Simulation summary

Si, F–S defect pair (F_i–S_Si), charge +1, C1 symmetry, local vibrational mode: the only one, mainly a stretch of Si-F
functional: DFT (r2SCAN)
isotope shift of the harmonic wavenumber (³⁰Si in place of ²⁸Si at a Si 1.62 Å from the defect's F): -10.0 cm-1

baddeleyite-type HfO2, Sn–C defect pair (Sn_Hf–C_O), charge +4, at a 3-fold site of O, C1 symmetry, local vibrational mode: the highest of 3, mainly a stretch of O-C
functional: DFT (r2SCAN)
remark: its lab check passed, but had no case like this
isotope shift of the harmonic wavenumber (¹³C in place of ¹²C at the defect's C): -42.9 cm-1
isotope shift of the harmonic wavenumber (¹⁸O in place of ¹⁶O at an O 1.27 Å from the defect's C): -17.3 cm-1

alpha-Al2O3 (space group R-3c), Cl on O's site next to interstitial H, charge 0, C1 symmetry, local vibrational mode: the 2nd highest of 3, a bend or wag of H across its bonds to Al and Al
functional: DFT (r2SCAN)
isotope shift of the harmonic wavenumber (D in place of the defect's H): -353.4 cm-1
harmonic H/D wavenumber ratio (D in place of the defect's H): 1.359

α-quartz SiO2, C–C defect pair (C_Si–C_O), charge +2, C1 symmetry, local vibrational mode: the 4th highest of 4, shared by the defect's C and C, in a phonon gap
functional: DFT (r2SCAN)
remark: its lab check passed, but had no case like this
isotope shift of the harmonic wavenumber (¹³C in place of ¹²C at both of the defect's C): -23.9 cm-1

β-Ga2O3 (space group C2/m), vacancy–N defect pair (V_O–N_O), charge -1, at a 4-fold site of O and a 3-fold site of O, C1 symmetry, local vibrational mode: the only one, mainly a stretch of Ga-N
functional: DFT (r2SCAN)
remark: its lab check passed, but had no case like this; may lie within the host's longitudinal optical band
isotope shift of the harmonic wavenumber (¹⁵N in place of ¹⁴N at the defect's N): -19.9 cm-1
isotope shift of the harmonic wavenumber (¹⁸O in place of ¹⁶O at a nearby O): -5.2 cm-1

4H-SiC (space group P63mc), H–Cl defect pair (H_i–Cl_C), 4H polytype, charge 0, Cs symmetry, local vibrational mode: the 2nd highest of 3, a bend or wag of H across its bond to Si
functional: DFT (r2SCAN)
isotope shift of the harmonic wavenumber (D in place of the defect's H): -365.4 cm-1
harmonic H/D wavenumber ratio (D in place of the defect's H): 1.348

beta-Si3N4 (space group P63/m), Al on Si's site next to C on Si's site, charge 0, C1 symmetry, local vibrational mode: the 2nd highest of 3
functional: DFT (r2SCAN)
isotope shift of the harmonic wavenumber (¹³C in place of ¹²C at the defect's C): -27.0 cm-1
isotope shift of the harmonic wavenumber (¹⁵N in place of ¹⁴N at an N 1.39 Å from the defect's C): -6.1 cm-1

HfZrO4 (space group Pc), H–H defect pair (H_i–H_i), polar orthorhombic phase, Hf and Zr in alternate (001) planes, charge 0, C1 symmetry, local vibrational mode: the highest of 4, mainly a stretch of H-H
functional: DFT (r2SCAN)
isotope shift of the harmonic wavenumber (D in place of H at both of the defect's H): -1225.2 cm-1
harmonic H/D wavenumber ratio (D in place of H at both of the defect's H): 1.414

HfSiO4 (space group I41/amd), P on Si's site next to interstitial H, charge 0, Cs symmetry, local vibrational mode: the 4th highest of 6, mostly of atoms other than the defect's H and P, in a phonon gap
functional: DFT (r2SCAN)
remark: its lab check passed, but had no case like this
isotope shift of the harmonic wavenumber (¹⁸O in place of ¹⁶O at an O 1.63 Å from the defect's P): -21.3 cm-1

GaN, H–In defect pair (H_i–In_Ga), charge -1, Cs symmetry, local vibrational mode: the 3rd highest of 3
functional: DFT (r2SCAN)
isotope shift of the harmonic wavenumber (D in place of the defect's H): -312.2 cm-1
harmonic H/D wavenumber ratio (D in place of the defect's H): 1.351